- vacancy-compensated La-doped Pca2₁ HfO₂, La on 6.25% of cation sites and vacancies on 1.56% of O sites, (001) film at -3% biaxial strain, one quasi-random Hf30La2O63 cell, single domain, axis 1 the long one and 3 along the polarization as counted from fluorite: r²SCAN+rVV10 (remark: not checked against measurements) e31 -0.74 C/m2, e32 -1.56 C/m2, e15 0.03 C/m2, e24 0.73 C/m2
- α-cristobalite SiO₂(101) with 4.9 Q³ silanols/nm², C atom (in C6H19HfInN3O2; bonded to 3 H and N; 1.3 Å above the adsorbate-free surface's top heavy atom) of the adsorbed product of the step In-O-H* + Hf(NMe2)4 → In-O-Hf(NMe2)3* + HNMe2 (earlier: InMe3 binds at O-H and loses Me as CH4, then H2O replaces the grafted group's Me with OH, releasing CH4 (twice)), coverage 0.61 per nm²: PBEsol ΔSCF on r²SCAN+rVV10 geometries (remark: its lab check passed, but had no case like this; the product may have lower forms) C 1s core ionization energy (relative to the vacuum level of the surface with no adsorbate, calibrated using one experimental peak) 290.83 eV